Computed values

[r²SCAN+rVV10] tetragonal (P42/nmc) HfO2 with Y on 12.5% of the cation sites and Ta on 12.5% of the cation sites, stress-free, one quasi-random Hf24Y4Ta4O64 cell (remark: the tetragonal cell is distorted, and is tetragonal only on average): Born effective charge Z* of Y (average) = 4.01 e, Born effective charge Z* of Hf (average) = 5.29 e, Born effective charge Z* of Ta (average) = 6.02 e, Born effective charge Z* of O (average) = -2.61 e